Simulation summary

r2SCAN meta-GGA predicts that Sr<sub>2</sub>Ga<sub>2</sub>SiO<sub>7</sub> [P2<sub>1</sub>, No. 4] (remark: signs depend on the cell's orientation) has a Pockels tensor component r<sub>63</sub> of 0.49 pm/V, a Pockels tensor component r<sub>52</sub> of 0.46 pm/V, a Pockels tensor component r<sub>32</sub> of -0.24 pm/V, a Pockels tensor component r<sub>22</sub> of -0.11 pm/V, a Pockels tensor component r<sub>41</sub> of -0.10 pm/V and a Pockels tensor component r<sub>61</sub> of -0.08 pm/V.